Simulation summary

At the r²SCAN level, SrCaYAgSe₄ (P2/m) (remark: without LO-TO splitting) shows a highest phonon wavenumber at q = 0 (without LO–TO splitting) of 229 cm⁻¹.